Simulation summary

a-InGaZnO<sub>4</sub>, In atom (bonded to 6 O at 2.07 to 2.34 Å), defect-free, melt-quenched sample 2 / HSE06 on r2SCAN geometries (remark: such values missed their lab check, which had only other elements; a learned potential made the glass) / quadrupole coupling C_Q of ¹¹⁵In 204 MHz